Computed values

Calculations on Co3ZnGa3 (space group Ia-3d) with r²SCAN yield a net moment of 0.3 μB/atom.
Calculations on the (10-17) face of NdTe2Tl (space group R-3m, No. 166) with r²SCAN+rVV10 yield a surface energy of 0.4 J/m2.
With r²SCAN, we obtain for the (01-12) surface of SnP2O7 (space group R-3) an ionization energy of 8.3 eV.
Calculations on Al5B3C6 (space group Cm) with derived from diffusion Monte Carlo on cohesion (with LDA's fixed nodes) and from the RPA on formation and cohesion (on r²SCAN's orbitals) yield a shortfall of the RPA's cohesive energy of 0.39 eV per atom.
With the learned potential PET-MAD, at its own relaxed structure and not DFT's, we obtain for La2ZnO4 (space group Cmce) a volume in a learned potential, at its own relaxed structure of 13.96 Å³ per atom, a formation energy in a learned potential, at its own relaxed structures of -3.043 eV per atom and an energy above rivals in a learned potential, at its own relaxed structures of 67 meV per atom.
With r²SCAN, we obtain for Co2PtV (space group Pmmn, No. 59) (remark: the magnetic order is undecided) a net moment of 0.0 μB/atom.
With r²SCAN+rVV10, we obtain for N2S2Y2Zr (space group P21/m, No. 11) an energy of formation of -2.2 eV/atom.
With r²SCAN, we obtain for B6LiNa5O12 (space group C2, No. 5) a shear modulus of 96 GPa and a Young's modulus of 240 GPa.
With r²SCAN, we obtain for AuCu8Mn4Ni3 (space group P4/mmm, No. 123) a net moment of 0.0 μB/atom.
With the RPA on a reaction (on r²SCAN's orbitals, with some energies from r²SCAN), we obtain for KIn5S8 (space group C2/m) (reaction: uptake_O2) (remark: with the correction of another form of a product) an energy given off on taking up O2 by the RPA of 4.39 eV per molecule.
Calculations on GaInSe3 (space group R3m, No. 160) with r²SCAN+rVV10 yield a volume of 25 Å³/atom.
Calculations on CoNi4PdB2 (space group Pmn21) (double counting: fixed, bands: r2scan, kelvin: 600) with r²SCAN+DMFT at 600 K with a fixed double counting, paramagnetic yield a paramagnet's gap by DMFT of 0.0 eV, a paramagnet's largest lasting local moment along one axis by DMFT of 0.56 μB and a largest instantaneous local moment along one axis by DMFT of 1.50 μB.
With r²SCAN, we obtain for YMo2N5 (space group Pbam) a computed band gap of 0.3 eV.
With r²SCAN, we obtain for AlIrO3 (space group Pc, No. 7) (remark: the magnetic order is undecided) a net moment of 0.0 μB/atom.
Calculations on Mg3RuO5 (space group C2/m) with r²SCAN (remark: the magnetic order is undecided) yield a net moment of 0.0 μB/atom.
Calculations on BaO18Ru3SbSr5Ti (space group R3, No. 146) with r²SCAN yield a volume of 13 Å³/atom.
Calculations on 1T-vanadium disulfide (double counting: fixed, bands: r2scan, kelvin: 600) with r²SCAN+DMFT at 600 K with a fixed double counting, paramagnetic yield a paramagnet's gap by DMFT of 0.0 eV, a mass enhancement by DMFT of 1.42, a lasting local moment by DMFT of 0.42 μB and an instantaneous local moment by DMFT of 1.8 μB.
Calculations on the (201) face of B3HO5 (space group P21, No. 4) with r²SCAN yield a surface energy of 0.5 J/m2.
With r²SCAN, we obtain for SiY4Zr (space group Cmcm, No. 63) (remark: the magnetic order is undecided) a largest atomic moment of 0.41 μB, a magnetisation of 0.08 T, a size of the spin polarisation at Fermi level of 6 % and a lead of parallel spins over the best other order of -3 meV per magnetic atom.
Calculations on the (21-2) face of GaIrMn4 (space group P21/m, No. 11) with r²SCAN yield a work function of 4.5 eV.
Calculations on Au3CuLa3Pt2 (space group P-62m, No. 189) with r²SCAN yield a density of 12.20 g/cm³, a cohesive energy of 5.09 eV/atom and a states at Fermi level of 0.595 per eV per atom.
Calculations on merenskyite (palladium ditelluride) with PBEsol yield a centre of the filled Pd d states of -3.69 eV.
Calculations on FeIn2SSe3 (space group R3m, No. 160) with r²SCAN+rVV10 (remark: the magnetic order is undecided) yield a largest atomic moment of 3.46 μB and a magnetisation of 0.00 T.
Calculations on CuRhSr (space group Imma, No. 74) with r²SCAN yield an energy of formation of -0.2 eV/atom.